First-principles data

Crystal & Symmetry & Theory & Worst-axis ρ_0λ [×10⁻¹⁶ Ω m²] \\
\hline
YRhSi3 & I4mm & DFT-r2SCAN & 18.8 \\